Calculated properties

Within LDA, Sc2InAlN4 [P4/mmm] is found to have a hole effective mass (harmonic mean over directions) of 0.285 m₀.